Calculated properties

Hf$_2$Zr$_2$CN$_3$ (space group No. 166); r2SCAN meta-GGA; calculated band gap: 0.00 eV